r²SCAN+rVV10, for the best-conducting or the mean polarisation gives NaSbZn [P4/nmm, no. 129] an interband onset energy (interband ε₂ = 1, best-conducting or average polarisation) of 1.64 eV. DFT (PBEsol) gives Ca2N [P-3m1] (wavelength: 633, thickness: 200) a b* of -8, a chroma of 8, a solar absorptance of a flat surface of 68 %, a visible light transmittance of a film 200 nm thick of 2 %, a spectral width of the hyperbolic region of 0.88 eV and a reflectance difference between polarizations at 633 nm of 20 points.